formula, space group, case, functional, remark, result
BaRu2C2, "Fddd, no. 70", -, r²SCAN, -, interband ε2 (0.5 eV) 38; interband ε2 (0.75 eV) 16; interband ε2 (1 eV) 16; interband ε2 (1.25 eV) 16; interband ε2 (1.5 eV) 16; interband ε2 (2 eV) 16
AgMn5Br12, "C2/m, no. 12", -, HSE06, -, sizes of the largest moments within atomic spheres (Mn) 4.56 μB; sizes of the largest moments within atomic spheres (Ag) 0.31 μB; sizes of the largest moments within atomic spheres (Br) 0.19 μB
Ba3CaTi2O8, "P-3m1, no. 164", -, r²SCAN, -, bulk modulus 78 GPa
Zr13Ru2, "P-1, no. 2", -, r²SCAN, -, nearest neighbours (Zr–Ru) 2.63 Å; nearest neighbours (Zr–Zr) 2.95 Å
CaAg2Au9, "R-3m, no. 166", -, r²SCAN, -, states at the Fermi level 0.28 per eV per atom
Hf2RhCu3, "P4mm, no. 99", -, r²SCAN, -, reflectance (450 nm) 50 %; reflectance (550 nm) 44 %; reflectance (633 nm) 46 %; reflectance (650 nm) 45 %
Rh2CrSi, "Cmcm, no. 63", -, r²SCAN, -, formation energy -0.57 eV/atom
YNi4Rh, Cmmm, -, r²SCAN, -, mean Bader basin volume (Y) 14.2 Å³; mean Bader basin volume (Ni) 12.7 Å³; mean Bader basin volume (Rh) 18.6 Å³
CoAlOsO6, "P-31c, no. 163", -, r2SCAN+U, -, resistivity times mean free path along worst axis 738 ×10⁻¹⁶ Ω m²; spin polarisation of current -100 %
NaCmPo2, "R-3m, no. 166", -, r2SCAN+rVV10, -, "sizes of spin moments (with spin-orbit coupling, Cm) 6.72 μB"
MgAgAu2, "I4/mmm, no. 139", -, r²SCAN, -, permittivity at 633 nm (ε1) -15; permittivity at 633 nm (ε2) 9.4
Ni(OH)Cl, R3m, -, r2SCAN+U+rVV10, -, calculated least direct gap 3.68 eV
Cs2LiYAt6, Fm-3m, -, r2SCAN shifted to the HSE06 gap + spin-orbit coupling, -, refractive index at long wavelengths 2.12; electronic permittivity 4.50; refractive index at 589 nm 2.27; Abbe number 8.3; onset of direct absorption at 1 per μm 2.95 eV; calculated onset above band gap 0.05 eV
RbMgPO4, Pnma, -, r²SCAN, -, field gradient Vzz (Rb) 2.35 ×10²¹ V/m²; field gradient's asymmetry (Rb) 0.91; quadrupole coupling size (Rb) 7.60 MHz; highest NQR line (Rb) 4.29 MHz; field gradient Vzz (Mg) -0.57 ×10²¹ V/m²; field gradient's asymmetry (Mg) 0.74
Sc5GaGe2, "I4/mcm, no. 140", -, r²SCAN, -, "electrons per atom (filled shells, Ge 4s) 1.4; band centre from the Fermi level (filled shells, Ge 4s) -8.84 eV; electrons per atom (filled shells, Ge 4p) 3.3; band centre from the Fermi level (filled shells, Ge 4p) -2.68 eV"
BaTi(PO4)2, "P-3m1, no. 164", -, r²SCAN, -, shear modulus 40.1 GPa; Young's modulus 103 GPa; Poisson ratio 0.29; density 3.68 g/cm³; hydrostatic bulk modulus 68.3 GPa; universal anisotropy index 0.81
Sb4S5Cl2, "Pnma, no. 62", 121Sb Mössbauer parameters, r2SCAN+rVV10, -, mean isomer shift against InSb -5.28 mm/s
zinc antimonate (ZnSb2O6), "P-31m, no. 162", -, r²SCAN, -, gap slope with pressure 36.8 meV/GPa; calculated gap slope with log volume -4.90 eV; calculated least direct gap slope with log volume -4.30 eV; hydrostatic bulk modulus 133 GPa
Na4Tl3AgO8, "C2/m, no. 12", -, r²SCAN, -, distance to the next valence band 0.00 eV
Cs2LiNp3O12, R-3m, -, r²SCAN, -, elastic constant (C11) 121 GPa; elastic constant (C12) 44.9 GPa; elastic constant (C13) 19.2 GPa; elastic constant (C33) 58.7 GPa; elastic constant (C44) 16.4 GPa; elastic constant (C14) -2.6 GPa
Ta4Cu3, "P6/mmm, no. 191", -, r²SCAN, "metallic, and in good metals electrons carry most of the heat", bulk over shear modulus 2.11; longitudinal sound speed 4.78 km/s; transverse sound speed 2.58 km/s; mean sound speed 2.87 km/s; Debye temperature 346 K; minimum lattice thermal conductivity 0.90 W/(m K)
SrCaSn, "F-43m, no. 216", -, r²SCAN, -, calculated band gap 0.84 eV
Rh5AuIn4, "P4/mmm, no. 123", -, r²SCAN, -, width of hyperbolic range 0.00 eV; mean interband ε2 from 800 to 2500 nm 33
SrAs2S4, "P1, no. 1", -, r2SCAN+rVV10, -, elastic constant (C11) 69.3 GPa; elastic constant (C12) 9.5 GPa; elastic constant (C13) 14.4 GPa; elastic constant (C22) 52.1 GPa; elastic constant (C23) 12.3 GPa; elastic constant (C33) 42.1 GPa
NiGa2MoO6, "C2/c, no. 15", -, r2SCAN+U, -, elastic constant (C11) 265 GPa; elastic constant (C12) 139 GPa; elastic constant (C13) 130 GPa; elastic constant (C22) 249 GPa; elastic constant (C23) 134 GPa; elastic constant (C33) 298 GPa
Nb3Ru5B2, "P4/mbm, no. 127", -, r²SCAN, -, nearest neighbours (Ru–B) 2.18 Å; nearest neighbours (Nb–Ru) 2.63 Å; nearest neighbours (Nb–B) 2.69 Å
Sc6CoRh2, "Fmmm, no. 69", -, r²SCAN, -, formation energy -0.52 eV/atom
VRu5Ga4, "P4/mmm, no. 123", -, r²SCAN, -, mean Bader charge (V) 1.22 e; mean Bader charge (Ru) -0.67 e; mean Bader charge (Ga) 0.54 e
CdBeS2, "Pmc21, no. 26", -, r2SCAN shifted to the HSE06 gap, -, refractive index at long wavelengths 2.29; electronic permittivity 5.23; refractive index at 589 nm 2.38; birefringence at long wavelengths 0.081; birefringence at 589 nm 0.093; Abbe number 19
Zn2AlAsO6, C2/c, -, r²SCAN, -, mean Bader basin volume (Zn) 10.0 Å³; mean Bader basin volume (Al) 3.2 Å³; mean Bader basin volume (As) 6.0 Å³; mean Bader basin volume (O) 12.0 Å³
Ca2TiWO6, P21/c, -, r2SCAN+U, -, field gradient Vzz (Ca) -1.95 ×10²¹ V/m²; field gradient's asymmetry (Ca) 0.20; quadrupole coupling size (Ca) 1.93 MHz; highest NQR line (Ca) 0.411 MHz; field gradient Vzz (Ti) -3.08 ×10²¹ V/m²; field gradient's asymmetry (Ti) 0.46
Rh6Zn2B, Fm-3m, -, r²SCAN, -, bulk modulus 224 GPa